DFT results

Hf(NH3)CpCl3 adsorbed on Hf/N-terminated HfN(100) by rev-vdW-DF2 (remark: an adsorbate's ring lies on the surface, and has nearly left its metal) -> adsorbate Hf–H bond length 2.09 Å, adsorbate C–H bond length 1.16 Å, length of the longest Hf-Cl bond within the adsorbed species 2.59 Å, adsorbate Hf–N bond length 2.42 Å